First-principles data

compound & symmetry & system & functional & frequency below which heat is carried (50%) [cm-1] & frequency below which heat is carried (90%) [cm-1] \\
\hline
Ca3Cr3N5 & P-1 & at 600 K & DFT (r2SCAN) & 58 & 200 \\
paramontroseite O$_2$V & - & at a temperature of 300 K & r²SCAN+U & 82 & 239 \\